Q: What does r2SCAN + T-matrix and Boltzmann transport give for substitutional manganese on the magnesium site in rock-salt MgO (defect charge +2, spin moment 3 μ_B, concentration 1·10²⁰ cm⁻³, neglecting scattering by free electrons and holes) (remark: this method missed its lab check on dopants that give free carriers; the defect's scattering is probably a little low; leaves out scattering by the defect's spin or reorientation)?
A: The lattice thermal conductivity at 300 K (free paths limited by boundaries to 20 nm) is 16.9 W/(m K), the lattice thermal conductivity at 300 K (free paths limited by boundaries to 100 nm) is 26.8 W/(m K) and the lattice thermal conductivity at 300 K (free paths limited by boundaries to 1000 nm) is 36.2 W/(m K).